First-principles data

Formula; Symmetry; Case; Theory; Remark; Result
K₂ThAu₂Te₄; C2/m; (100) surface plane, 8.1 Å thick; HSE06 hybrid DFT; -; calculated band gap E_g 1.02 eV
Nb₂CoNi₃; P6₃/mmc; -; HSE06 hybrid DFT; -; "DOS within ~0.4 eV of E_F 0.510 states/eV per atom; spin polarization near the Fermi level -5.05 %; maximum site-projected spin moment 2.006 μ_B"
MgCu₉In₂; C2/m; -; r2SCAN meta-GGA; -; DOS within ~0.4 eV of E_F 0.363 states/eV per atom
Pt8Al; I4/mmm; (100) surface, 8.3 Å film; DFT-LDA; -; DOS within ~0.2 eV of E_F 1.280 states/eV per atom
Nb₅Mo; Cmmm; (010) surface plane, 13.7 Å thick; SG4; -; work function Φ 4.51 eV
RuCo2Ag; P3m1; (11-20) surface, 7.9 Å film; HSE06 hybrid DFT; -; net magnetization 1.32 μB/atom
TaIr2Ga; -; (100) film, about 8 Å thick ({110} on the underlying tetragonal axes), with Cd for the outermost Ga; DFT (PBEsol); -; "mean NN distance 2.680 Å; separation of the outermost nuclei along the surface normal 7.073 Å; d_NN between a substituted site and the rest of the film 2.887 Å"
distorted perovskite CaHfS₃; -; (100) surface plane, 13.9 Å thick; r2SCAN meta-GGA; -; IP 6.39 eV
La₅PSe₄; I4/mmm; (110) surface plane, 9.0 Å thick; HSE06 hybrid DFT; -; work function Φ 2.37 eV
WSnS₄; P3̄m1; Se replacing S (site 3 of 4), 1 of 24 replaced; DFT (PBEsol); doubtful: it includes the strain energy of another functional's geometry; substitutional energy 0.36 eV
L10 MnAl; -; Fe replacing Al, 1 of 16 replaced; MACE-MPA-0 (machine-learned potential); -; substitutional energy 0.78 eV
Sr₁₉LaPd₈In₄; Cm; -; mBEEF; -; DOS within ~0.4 eV of E_F 0.567 states/eV per atom